DFT-r2SCAN gives a Ga atom (bonded to 4 O; 3.49 Å from the defect) at interstitial H (charge -1; as H on metal; nearest metals In at 1.9 Å, In at 2.0 Å, Ga at 2.7 Å, Ga at 2.8 Å and Zn at 3.0 Å) in melt-quenched amorphous InGaZnO4 (quench rate 3 K/ps) (remark: such values missed their lab check; a learned potential made the glass; usually not the lowest form at this charge; the sign means little, as η is near 1) a ⁷¹Ga C_Q of -14.3 MHz and an EFG tensor asymmetry of 0.94.